DFT results

orthorhombic Mg4SSe3 [Pmm2] was studied in HSE06 hybrid DFT (remark: doubtful), where its hole eff. mass (directional harmonic avg.) equals 0.869 m₀. Within DFT (PBEsol), monoclinic Co3RbO6 [C2/m] (+2% biaxial strain in the (010) plane) is found to have a net spin moment of 0.20 Bohr magnetons per atom. orthorhombic NbTaLa2O8 [Pnc2] (at 12 GPa) was studied in TPSS, where its electron band mass equals 2.43 m₀. Within HSE06+D3(BJ), triclinic C20H10N4S2 [P-1] (at 3 GPa) is found to have a theoretical minimum direct energy gap of 1.280 eV. tetragonal Cd2SnFe3 [P4/mmm] was studied in DFT (PBEsol), where its B_0 equals 101 GPa. Within PET-OMat-S (machine-learned potential), monoclinic Ni2Zr3Si3Ge [Cm] is found to have a B_0 of 147 GPa. Within rev-vdW-DF2, hexagonal Cu3Fe2Ge [P63/mmc] is found to have a DOS within ~0.4 eV of E_F of 0.625 states/eV per atom, a spin polarisation of the electronic states near the Fermi level of -47.64 % and a maximum local spin moment of 2.543 μ_B. trigonal U2PN2 [P-3m1] was studied in DFT-LDA, where its ΔH_f equals -1.51 eV per atom. Within rev-vdW-DF2, monoclinic Sn2MoHfSe8 [C2/m] (-1.5% biaxial strain in the (010) plane) is found to have a mean atomic volume of 24.2 Å³ per atom. tetragonal C4H12Br2CuN20 [P4nc] (on the lattice of C4H12Cl2CuN20) was studied in r2SCAN+D3(BJ)-ATM, where its net spin moment equals 0.03 Bohr magnetons per atom. Within DFT (PBEsol), rhombohedral Bi2Au3KRb2 [R-3m] is found to have a hole eff. mass (directional harmonic avg.) of 0.405 m₀, a G_VRH of 7.57 GPa, a Young's modulus (Voigt–Reuss–Hill average) of 20.07 GPa, a C11 of 30.32 GPa and a C12 of 11.76 GPa. hexagonal Co3Ti3GeSi2 [P-6] (+3% uniaxial strain along [0001]) was studied in r2SCAN meta-GGA, where its DOS within ~0.2 eV of E_F equals 0.608 states/eV per atom, its E_strain equals 7.568 meV atom⁻¹ and its uniaxial stress (tension positive) equals 6.629 GPa. monoclinic SnBa2Te3 [C2/c] (-0.75% biaxial strain in the (001) plane) was studied in MACE-MPA-0 (machine-learned potential), where its mean atomic volume equals 40.9 Å³ per atom. monoclinic Sn2Co4Y2La [C2/m] was studied in DFT (PBEsol), where its DOS within ~0.2 eV of E_F equals 0.887 states/eV per atom, its spin polarisation of the electronic states near the Fermi level equals -7.74 % and its maximum local spin moment equals 0.654 μ_B. Within r2SCAN+D3(BJ), monoclinic C8H4N2S2 [P21/c] (at 3 GPa) is found to have a hole eff. mass (directional harmonic avg.) of 1.878 m₀. Within r2SCAN meta-GGA, TiNbSi4 [F222] (-1.2% uniaxial strain along [010]) is found to have a DOS within ~0.2 eV of E_F of 0.243 states/eV per atom, an E_strain of 2.251 meV atom⁻¹ and a uniaxial stress (tension positive) of -3.926 GPa. monoclinic BiAlS2 [P2/c] was studied in RPA@r2SCAN (remark: doubtful: it includes the strain energy of another functional's geometry), where its ΔH_f equals -1.01 eV per atom. orthorhombic C2H6Br5SeTa [Cmc21] (at 4 GPa) was studied in HSE06+D3(BJ), where its mean atomic volume equals 16.0 Å³ per atom. tetragonal PrSCl [P4/nmm] (+1.2% shear strain between [110] and [001]) was studied in MACE-MPA-0+D3(BJ) (machine-learned potential), where its E_strain equals 0.336 meV atom⁻¹ and its shearing stress (τ) equals 0.402 GPa. rhombohedral NiPdPt2Sc4 [R-3m] was studied in PET-OMat-S (machine-learned potential), where its C44 equals 32.74 GPa, its ν (Hill average) equals 0.362, its polycrystalline longitudinal elastic wave velocity v_l equals 4.446 km s⁻¹, its polycrystalline transverse sound velocity equals 2.069 km s⁻¹ and its θ_D^el equals 266.9 K. Within r2SCAN meta-GGA, tetragonal AlLaO [P4/nmm] (+1% biaxial strain in the (001) plane) is found to have a unit-cell edge length a of 4.033 Å, a unit cell dimension c of 8.442 Å, a D_calc of 4.398 g/cm³, a ⟨d_NN⟩ of 2.566 Å, a shortest Al–X distance (X in the first shell) of 2.983 Å and a distance from Al to its farthest first-shell neighbor of 2.983 Å. monoclinic Zr3SSe5 [Cm] was studied in HSE06+D3(BJ), where its theoretical minimum direct energy gap equals 1.263 eV. Within vdW-DF2, tetragonal Al4Nb2Lu [I4/mmm] (+1% biaxial strain in the (001) plane) is found to have a DOS within ~0.2 eV of E_F of 0.517 states/eV per atom, an E_strain of 2.762 meV atom⁻¹ and a ⟨σ_∥⟩ (tension positive) of 2.219 GPa. Within HSE06 hybrid DFT, Fe3Ir2PdNi6 [Pmm2] is found to have a DOS within ~0.4 eV of E_F of 0.270 states/eV per atom, a spin polarisation of the electronic states near the Fermi level of 7.11 % and a maximum local spin moment of 3.567 μ_B.